{"compound": "ScGaAlInO6", "space_group": "R3", "system": "-0.75% uniaxial strain along [0001]", "method": "SevenNet-0+D3(BJ) (machine-learned potential)", "lowest ω_opt(Γ) (< 0 if imaginary) [cm⁻¹]": 147.4}